Computed values

formula	symmetry	system	theory	result
RuRhTe4	P21/c	(010) surface, 12.8 Å film	r²SCAN	mean density of states in a window of roughly ±0.2 eV centred on EF 0.449 states/eV per atom
orthorhombic Nb-W compound NbW2(100) surface	No. 65	6.4 Å film	HSE	mean density of states in a window of roughly ±0.2 eV centred on EF 0.791 states/eV per atom
tetragonal titanium gallium carbide (Ti3GaC)	No. 127	(100) surface, 11.6 Å film	HSE	mean density of states in a window of roughly ±0.2 eV centred on EF 0.464 states/eV per atom
CaPtGa2	Cmcm	-	GGA-PBEsol	mean density of states in a window of roughly ±0.2 eV centred on EF 0.429 states/eV per atom; G_Hill 35.34 GPa; Hill-averaged Young's modulus 91.25 GPa; Poisson's ratio (Voigt–Reuss–Hill average) 0.291; longitudinal acoustic velocity (polycrystalline average) 3.788 km/s; speed of sound (shear waves, polycrystal) 2.056 km/s
hexagonal Co-Pd-Ni compound CoPdNi2(11-20) surface	No. 187	3.8 Å film	vdW-DF-C09	mean density of states in a window of roughly ±0.2 eV centred on EF 1.400 states/eV per atom; spin polarization around the Fermi energy -75.65 %; maximum spin magnetic moment on a single atom 1.972 μB
orthorhombic Mg-Ir-Zn compound Mg2Ir3Zn3(010) surface	No. 38	11.8 Å film	HSE	mean density of states in a window of roughly ±0.2 eV centred on EF 0.278 states/eV per atom
orthorhombic lanthanum boride (La3B4)	No. 71	(100) surface, 7.9 Å film	HISS	mean density of states in a window of roughly ±0.2 eV centred on EF 0.423 states/eV per atom
Sr-Ir-Ni-Zn compound SrIrNiZn	-	(11-20) slab, about 8 Å thick, with Pt for the outermost Ir	HSE	mean density of states in a window of roughly ±0.2 eV centred on EF 0.291 states/eV per atom
TaMoN	P4/nmm	-	MVS	mean density of states in a window of roughly ±0.2 eV centred on EF 0.258 states/eV per atom
hexagonal La-Hf-Au-Ga compound LaHfAu2Ga2(11-20) surface	No. 187	8.9 Å film	r²SCAN+SOC	mean density of states in a window of roughly ±0.2 eV centred on EF 0.720 states/eV per atom
tetragonal Ca-Sc-Pt compound CaSc2Pt3	No. 123	-	rev-vdW-DF2	mean density of states in a window of roughly ±0.2 eV centred on EF 0.552 states/eV per atom
cubic Sc-Zr-Ru-Fe compound ScZrRuFe(110) surface	No. 216	6.7 Å film	r²SCAN	mean density of states in a window of roughly ±0.2 eV centred on EF 0.908 states/eV per atom; spin polarization around the Fermi energy -41.26 %; maximum spin magnetic moment on a single atom 2.536 μB
InAu2SnBi	C2/m	-	HSE	mean density of states in a window of roughly ±0.2 eV centred on EF 0.362 states/eV per atom
tetragonal Mg-Hf-Ag compound Mg4HfAg5(101) surface	No. 123	12.5 Å film	HISS	mean density of states in a window of roughly ±0.2 eV centred on EF 0.366 states/eV per atom
rhombohedral yttrium indium phosphide (Y2InP)	No. 166	-	r²SCAN+SOC	mean density of states in a window of roughly ±0.2 eV centred on EF 0.428 states/eV per atom; mean magnitude of the group velocity on the Fermi surface 5.571 10⁵ m/s
monoclinic Ag-Cu-In compound Ag2Cu3In(010) surface	No. 8	6.1 Å film	DFT-LDA	mean density of states in a window of roughly ±0.2 eV centred on EF 0.330 states/eV per atom